{"formula": "alpha-Fe2O(PO4)", "xc": "r2SCAN+U", "magnetization M [Bohr magnetons per atom]": 0.00}
{"formula": "SrAu5Al2As", "sg": "P4/mmm", "xc": "DFT-r2SCAN", "heat of formation [eV per atom]": -0.39}